Calculated properties

1. MgRh2 [Cm]: r²SCAN cell volume per atom 14.5 Å3/atom
2. Rb3K3PuBr8 [R-3m]: r²SCAN+rVV10 cell volume per atom 39.5 Å3/atom